## cubic HfC(100)/orthorhombic Ba3GeO(010) interface
r2SCAN+rVV10 results
remark: this method failed a lab check: work of separation
work of separation: 1.07 J/m²

## cubic Bi12SiO20(100)/trigonal GeO2(10-11) interface
r2SCAN+rVV10 results
shortest distance across: 1.72 Å

## cubic Cu(111)/tetragonal CuBS2(103) interface
r2SCAN+rVV10 with HSE06 band edges results
remark: this method failed a lab check: a barrier's change between two metals on one substrate
electron barrier: 1.10 eV
hole barrier: 1.64 eV

## tetragonal AlGaAs2(100) [zincblende (110)] on top of tetragonal CuGaSe2(110)
r2SCAN+rVV10 with HSE06 band edges results
valence offset (film less substrate): 0.212 eV
conduction offset (film less substrate): 0.598 eV